{"formula": "Ra2AlCmO5", "sg": "P21/m", "xc": "DFT-r2SCAN", "calculated energy gap including spin-orbit interaction [eV]": 2.25}
{"formula": "potassium palladium fluoride K2PdF8", "sg": "#12", "xc": "DFT-r2SCAN", "nearest-neighbour Pd–F distance [Å]": 1.86, "distance between nearest fluorine atoms [Å]": 1.92, "nearest-neighbour K–F distance [Å]": 2.64}
{"formula": "Nd5Si3C", "sg": "P63/mcm", "xc": "DFT-r2SCAN", "plasma energy ħω_p [eV]": 1.65, "root mean square (RMS) electron velocity on the Fermi surface [×10⁵ m/s]": 1.64, "figure of merit ρ0λ [×10⁻¹⁶ Ω m²]": 33.3, "smallest intraband plasma frequency [eV]": 0.99, "highest plasma frequency ωp in any direction [eV]": 2.48, "best-axis ρλ [×10⁻¹⁶ Ω m²]": 15.2}
{"formula": "strontium tin telluride Sr5Sn2Te2", "sg": "#64", "xc": "r2SCAN+rVV10", "electron effective mass [m0]": 0.94}